Calculated properties

Q: What does r2SCAN+rVV10 give for Ge3Bi2Te6 in No. 160 (-0.75% axial strain in the [11-20] direction)?
A: The calculated E_gap is 0.00 eV.
Experiment gives unstrained Ge3Bi2Te6 (R-3m) a band gap of 0.24 eV (0 K).

Task: estimate the HSE06 result for Cu2PbS2Te in No. 44.
Answer: calculated E_gap 0.00 eV